DFT results

r2SCAN meta-GGA predicts that F on O's site in amorphous InGaZnO4 of low density (4.75 g/cm³) (charge -1, as a fluoride ion, with two electrons trapped near it, with F bonded to Ga at 1.86 Å, Zn at 2.14 Å) (remark: a learned potential made the glass) has a highest harmonic frequency from a partial Hessian of the defect atoms only of 439 cm^-1 and a net atomic charge of that F from Bader analysis of -0.79 e.

r2SCAN meta-GGA predicts that Cl on O's site in amorphous In-Ga-Zn oxide (In:Ga:Zn = 1:1:4) (charge +1, as a chloride ion, with Cl bonded to Zn at 2.29 Å, In at 2.59 Å, Zn at 2.73 Å) (remark: a learned potential made the glass) has a highest harmonic frequency from a partial Hessian of the defect atoms only of 261 cm^-1 and a net atomic charge of that Cl from Bader analysis of -0.65 e.

r2SCAN meta-GGA gives interstitial O in non-crystalline Ga-Zn oxide of metal ratio Ga:Zn = 2:1 (charge -2, as an oxide ion, with O bonded to Ga at 1.85 Å, Ga at 2.01 Å, Ga at 2.06 Å, Ga at 2.07 Å) (remark: a learned potential made the glass) a highest harmonic frequency from a partial Hessian of the defect atoms only of 643 cm^-1 and a net atomic charge of that O from Bader analysis of -1.34 e.

r2SCAN meta-GGA gives F on O's site in amorphous In-Zn oxide (In:Zn = 1:3) (charge +1, as a fluoride ion, with F bonded to Zn at 1.96 Å, Zn at 2.26 Å, In at 2.34 Å) (remark: a learned potential made the glass) a highest harmonic frequency from a partial Hessian of the defect atoms only of 372 cm^-1 and a net atomic charge of that F from Bader analysis of -0.80 e.

r2SCAN meta-GGA predicts that the N dopant at the O site of amorphous Ga-Zn-O with cation ratio Ga:Zn = 1:1 (charge -1, as a nitride ion, with N bonded to Ga at 1.80 Å, Ga at 1.81 Å, Zn at 1.88 Å) (remark: a learned potential made the glass) has a highest harmonic frequency from a partial Hessian of the defect atoms only of 814 cm^-1 and a net atomic charge of that N from Bader analysis of -1.59 e.

r2SCAN meta-GGA predicts that the F dopant at the O site of amorphous Ga-Zn-O with cation ratio Ga:Zn = 5:1 (charge -1, as a fluoride ion, with two electrons trapped near it, with F bonded to Ga at 1.88 Å, Ga at 2.24 Å) (remark: a learned potential made the glass) has a highest harmonic frequency from a partial Hessian of the defect atoms only of 426 cm^-1 and a net atomic charge of that F from Bader analysis of -0.81 e.

r2SCAN meta-GGA predicts that nitrogen substituting for oxygen in amorphous In₂O₃ (charge -1, as a nitride ion, with N bonded to In at 2.08 Å, In at 2.09 Å, In at 2.15 Å) (remark: a learned potential made the glass; in a larger cell the conduction band may take its electrons) has a highest harmonic frequency from a partial Hessian of the defect atoms only of 638 cm^-1 and a net atomic charge of that N from Bader analysis of -1.41 e.

r2SCAN meta-GGA gives F on O's site in amorphous In-Ga-Zn oxide (In:Ga:Zn = 2:1:3) (charge +1, as a fluoride ion, with F bonded to Zn at 2.13 Å, In at 2.14 Å, In at 2.40 Å) (remark: a learned potential made the glass) a highest harmonic frequency from a partial Hessian of the defect atoms only of 365 cm^-1 and a net atomic charge of that F from Bader analysis of -0.80 e.

r2SCAN meta-GGA predicts that amorphous indium gallium zinc oxide (In:Ga:Zn = 1:1:2 in atomic ratio) with interstitial chlorine (charge -1, as a chloride ion, with Cl bonded to Zn at 2.37 Å, In at 2.68 Å) (remark: a learned potential made the glass) has a highest harmonic frequency from a partial Hessian of the defect atoms only of 228 cm^-1 and a net atomic charge of that Cl from Bader analysis of -0.68 e.

r2SCAN meta-GGA gives substitutional F at the O site in a-InGaZnO with In:Ga:Zn = 1:3:6 (charge -1, as a fluoride ion, with two electrons trapped near it, with F bonded to Ga at 2.19 Å, In at 2.21 Å, Zn at 2.37 Å) (remark: a learned potential made the glass) a highest harmonic frequency from a partial Hessian of the defect atoms only of 300 cm^-1 and a net atomic charge of that F from Bader analysis of -0.82 e.

r2SCAN meta-GGA predicts that substitutional F at the O site in a-InGaZnO with In:Ga:Zn = 1:3:2 (charge -1, as a fluoride ion, with two electrons trapped near it, with F bonded to Zn at 2.00 Å, Ga at 2.05 Å) (remark: a learned potential made the glass; the ion has left its site, so it's more like an interstitial near a neutral vacancy) has a highest harmonic frequency from a partial Hessian of the defect atoms only of 389 cm^-1 and a net atomic charge of that F from Bader analysis of -0.81 e.

r2SCAN meta-GGA gives substitutional F at the O site in a-InGaZnO with In:Ga:Zn = 2:3:1 (charge +1, as a fluoride ion, with F bonded to Ga at 2.11 Å, Ga at 2.23 Å, In at 2.26 Å, In at 2.56 Å) (remark: a learned potential made the glass) a highest harmonic frequency from a partial Hessian of the defect atoms only of 327 cm^-1 and a net atomic charge of that F from Bader analysis of -0.81 e.

r2SCAN meta-GGA gives substitutional Cl at the O site in a-InGaZnO with In:Ga:Zn = 10:1:1 (charge -1, as a chloride ion, with two electrons trapped near it, with Cl bonded to In at 2.61 Å, In at 2.75 Å) (remark: a learned potential made the glass; the ion has left its site, so it's more like an interstitial near a neutral vacancy; in a larger cell the conduction band may take its electrons) a highest harmonic frequency from a partial Hessian of the defect atoms only of 230 cm^-1 and a net atomic charge of that Cl from Bader analysis of -0.71 e.

r2SCAN meta-GGA predicts that amorphous indium gallium zinc oxide (In:Ga:Zn = 1:2:1 in atomic ratio) with interstitial oxygen (charge -2, as an oxide ion, with O bonded to Ga at 1.96 Å, In at 2.16 Å, In at 2.22 Å, In at 2.26 Å) (remark: a learned potential made the glass) has a highest harmonic frequency from a partial Hessian of the defect atoms only of 531 cm^-1 and a net atomic charge of that O from Bader analysis of -1.31 e.

r2SCAN meta-GGA gives substitutional F at the O site in a-InGaZnO with In:Ga:Zn = 5:1:3 (charge +1, as a fluoride ion, with F bonded to In at 2.19 Å, In at 2.22 Å, Zn at 2.23 Å) (remark: a learned potential made the glass) a highest harmonic frequency from a partial Hessian of the defect atoms only of 361 cm^-1 and a net atomic charge of that F from Bader analysis of -0.79 e.

r2SCAN meta-GGA gives F on O's site in amorphous In-Ga-Zn oxide (In:Ga:Zn = 2:2:1) (charge -1, as a fluoride ion, with two electrons trapped near it, with F bonded to Ga at 1.81 Å, In at 2.63 Å) (remark: a learned potential made the glass; in a larger cell the conduction band may take its electrons) a highest harmonic frequency from a partial Hessian of the defect atoms only of 489 cm^-1 and a net atomic charge of that F from Bader analysis of -0.81 e.

r2SCAN meta-GGA gives amorphous indium gallium zinc oxide (In:Ga:Zn = 3:1:2 in atomic ratio) with interstitial fluorine (charge state -1, fluoride ion, F–In bond lengths 2.07 and 2.11 Å) (remark: a learned potential made the glass) a highest harmonic frequency from a partial Hessian of the defect atoms only of 489 cm^-1 and a net atomic charge of that F from Bader analysis of -0.79 e.

r2SCAN meta-GGA gives the F dopant at the O site of amorphous In-Ga-O with cation ratio In:Ga = 1:2 (charge -1, as a fluoride ion, with two electrons trapped near it, with F bonded to In at 2.08 Å, Ga at 2.10 Å, In at 2.36 Å) (remark: a learned potential made the glass) a highest harmonic frequency from a partial Hessian of the defect atoms only of 469 cm^-1 and a net atomic charge of that F from Bader analysis of -0.79 e.

r2SCAN meta-GGA gives the N dopant at the O site of amorphous In-Zn-O with cation ratio In:Zn = 1:1 (charge -1, as a nitride ion, with N bonded to In at 2.08 Å, In at 2.14 Å, In at 2.14 Å, In at 2.16 Å) (remark: a learned potential made the glass) a highest harmonic frequency from a partial Hessian of the defect atoms only of 656 cm^-1 and a net atomic charge of that N from Bader analysis of -1.52 e.

r2SCAN meta-GGA gives amorphous indium gallium zinc oxide (In:Ga:Zn = 3:1:1 in atomic ratio) with interstitial fluorine (charge state -1, fluoride ion, F–In bond lengths 2.11 and 2.30 Å) (remark: a learned potential made the glass) a highest harmonic frequency from a partial Hessian of the defect atoms only of 404 cm^-1 and a net atomic charge of that F from Bader analysis of -0.80 e.

r2SCAN meta-GGA predicts that N on O's site in amorphous In-Ga oxide (In:Ga = 3:1) (charge -1, as a nitride ion, with N bonded to In at 2.06 Å, In at 2.09 Å, In at 2.11 Å) (remark: a learned potential made the glass; in a larger cell the conduction band may take its electrons) has a highest harmonic frequency from a partial Hessian of the defect atoms only of 662 cm^-1 and a net atomic charge of that N from Bader analysis of -1.45 e.

r2SCAN meta-GGA predicts that an interstitial H2O (molecular or as 2 OH) in a-In-Ga-Zn-O with In:Ga:Zn = 4:1:1 (charge 0, as two hydroxyls, with O bonded to In at 2.17 Å, In at 2.22 Å, In at 2.26 Å, and O bonded to In at 2.24 Å, In at 2.24 Å) (remark: a learned potential made the glass) has a highest harmonic frequency from a partial Hessian of the defect atoms only of 3312 cm^-1 and a mean atoms-in-molecules (AIM) charge of that oxygen of -1.29 e.

r2SCAN meta-GGA gives the F dopant at the O site of amorphous In-Zn-O with cation ratio In:Zn = 1:2 (charge -1, as a fluoride ion, with two electrons trapped near it, with F bonded to Zn at 2.04 Å, In at 2.20 Å) (remark: a learned potential made the glass; in a larger cell the conduction band may take its electrons) a highest harmonic frequency from a partial Hessian of the defect atoms only of 300 cm^-1 and a net atomic charge of that F from Bader analysis of -0.81 e.

r2SCAN meta-GGA gives interstitial Cl in amorphous Ga2O3 (charge -1, as a chloride ion, with Cl bonded to Ga at 2.20 Å) (remark: a learned potential made the glass) a highest harmonic frequency from a partial Hessian of the defect atoms only of 333 cm^-1 and a net atomic charge of that Cl from Bader analysis of -0.65 e.